Computed values

Formula; Case; Functional; Remark; Initial-state O 1s binding energy relative to the average for oxygen in the defect-free film [eV]; O 1s binding energy shift in the initial-state approximation, relative to the same atom without the defect [eV]
low-density amorphous InGaZnO4 (5.53 g/cm³); "O atom (bonded to 2 In and 1 Ga; to 2 In and 2 Ga without the defect; 2.53 Å from the defect) at an O vacancy (charge +2; the missing O was bonded to 1 In and 2 Ga; nearest metals In at 2.1 Å, Ga at 2.6 Å, Ga at 2.6 Å, In at 3.3 Å and Zn at 3.4 Å)"; r²SCAN; "not checked against measurements; a learned potential made the glass; without the cell's charged background, about 0.2 eV higher per unit of positive charge; with the core hole its sign may differ"; 0.28; -0.04